Simulation summary

* Ni7PdSi8 (space group P-1), (-111) surface, ending in NiPdSi2 over 2 Ni: r2SCAN meta-GGA outward displacement of the outermost Ni atoms relative to the slab centre -0.35 Å, outward displacement of the outermost Pd atoms relative to the slab centre -0.17 Å, outward displacement of the outermost Si atoms relative to the slab centre -0.19 Å